Q: What does DFT-r2SCAN give for BaPt2 (No. 227)?
A: The perceptual lightness L* is 82, the CIELAB red-green coordinate a* is -10, the CIELAB yellow-blue coordinate b* is 16 and the chroma (C*ab) is 19.

Q: What does DFT-r2SCAN give for Sr2MgIr3Sn4 (No. 115)?
A: The perceptual lightness L* is 78, the CIELAB red-green coordinate a* is -4, the CIELAB yellow-blue coordinate b* is 14 and the chroma (C*ab) is 15.

Q: What does DFT-r2SCAN give for Mg2AgGa2 (No. 127)?
A: The perceptual lightness L* is 84, the CIELAB red-green coordinate a* is -2, the CIELAB yellow-blue coordinate b* is -7 and the chroma (C*ab) is 7.

Task: estimate the DFT-r2SCAN result for La2MgNi2 (No. 71).
Answer: perceptual lightness L* 80, CIELAB red-green coordinate a* 1, CIELAB yellow-blue coordinate b* -3 and chroma (C*ab) 3

Task: estimate the DFT-r2SCAN result for SrNi3Sn2 (No. 194).
Answer: perceptual lightness L* 73, CIELAB red-green coordinate a* 2, CIELAB yellow-blue coordinate b* 7 and chroma (C*ab) 7

Task: estimate the DFT-r2SCAN result for BaPdInSn2 (No. 107).
Answer: perceptual lightness L* 77, CIELAB red-green coordinate a* 0.00, CIELAB yellow-blue coordinate b* 2 and chroma (C*ab) 2

Q: What does DFT-r2SCAN give for LaZn2Ge (No. 123)?
A: The perceptual lightness L* is 87, the CIELAB red-green coordinate a* is -3, the CIELAB yellow-blue coordinate b* is 7 and the chroma (C*ab) is 7.

Q: What does DFT-r2SCAN give for TmNiP (No. 194)?
A: The perceptual lightness L* is 73, the CIELAB red-green coordinate a* is 4, the CIELAB yellow-blue coordinate b* is 18 and the chroma (C*ab) is 19.

Q: What does DFT-r2SCAN give for CeTl2Sn (P4/mmm)?
A: The perceptual lightness L* is 85, the CIELAB red-green coordinate a* is 0.00, the CIELAB yellow-blue coordinate b* is 5 and the chroma (C*ab) is 5.

Task: estimate the DFT-r2SCAN result for MnCuAuZn (F-43m).
Answer: perceptual lightness L* 85, CIELAB red-green coordinate a* 3, CIELAB yellow-blue coordinate b* 34 and chroma (C*ab) 34

Q: What does DFT-r2SCAN give for Y4Rh9Si5 (R-3m)?
A: The perceptual lightness L* is 83, the CIELAB red-green coordinate a* is -4, the CIELAB yellow-blue coordinate b* is 12 and the chroma (C*ab) is 13.

Q: What does DFT-r2SCAN give for Pt12AuIn3 (No. 123)?
A: The perceptual lightness L* is 84, the CIELAB red-green coordinate a* is 0.00, the CIELAB yellow-blue coordinate b* is 5 and the chroma (C*ab) is 5.

Q: What does DFT-r2SCAN give for LaPtSi2 (No. 63)?
A: The perceptual lightness L* is 75, the CIELAB red-green coordinate a* is 0.00, the CIELAB yellow-blue coordinate b* is 4 and the chroma (C*ab) is 4.

Q: What does DFT-r2SCAN give for G-phase Zr6Ni7Al16?
A: The perceptual lightness L* is 79, the CIELAB red-green coordinate a* is -2, the CIELAB yellow-blue coordinate b* is 2 and the chroma (C*ab) is 3.

Q: What does DFT-r2SCAN give for HfTa2 (No. 194)?
A: The perceptual lightness L* is 80, the CIELAB red-green coordinate a* is 1, the CIELAB yellow-blue coordinate b* is -2 and the chroma (C*ab) is 2.

Task: estimate the DFT-r2SCAN result for La2Ge2Si (No. 12).
Answer: perceptual lightness L* 76, CIELAB red-green coordinate a* 0.00, CIELAB yellow-blue coordinate b* 3 and chroma (C*ab) 3

Task: estimate the DFT-r2SCAN result for MgHfZr2 (No. 160).
Answer: perceptual lightness L* 82, CIELAB red-green coordinate a* 1, CIELAB yellow-blue coordinate b* 7 and chroma (C*ab) 7

Q: What does DFT-r2SCAN give for Chevrel-phase PrMo6S8?
A: The perceptual lightness L* is 72, the CIELAB red-green coordinate a* is -1, the CIELAB yellow-blue coordinate b* is 2 and the chroma (C*ab) is 2.

Q: What does DFT-r2SCAN give for Mg3InSn4 (No. 123)?
A: The perceptual lightness L* is 92, the CIELAB red-green coordinate a* is 0.00, the CIELAB yellow-blue coordinate b* is 1 and the chroma (C*ab) is 1.

Q: What does r²SCAN+rVV10 give for Th2OsI2 (No. 166)?
A: The perceptual lightness L* is 66, the CIELAB red-green coordinate a* is -1, the CIELAB yellow-blue coordinate b* is -4 and the chroma (C*ab) is 4.

Q: What does DFT-r2SCAN give for Zr4IrAl (I422)?
A: The perceptual lightness L* is 80, the CIELAB red-green coordinate a* is 0.00, the CIELAB yellow-blue coordinate b* is 2 and the chroma (C*ab) is 2.

Q: What does DFT-r2SCAN give for Ta2AuZn (Cmm2)?
A: The perceptual lightness L* is 80, the CIELAB red-green coordinate a* is 1, the CIELAB yellow-blue coordinate b* is 4 and the chroma (C*ab) is 5.

Task: estimate the DFT-r2SCAN result for CrMnRhSi (No. 216).
Answer: perceptual lightness L* 74, CIELAB red-green coordinate a* -2, CIELAB yellow-blue coordinate b* -1 and chroma (C*ab) 2

Task: estimate the DFT-r2SCAN result for La6AgAu5 (Immm).
Answer: perceptual lightness L* 84, CIELAB red-green coordinate a* -9, CIELAB yellow-blue coordinate b* 14 and chroma (C*ab) 17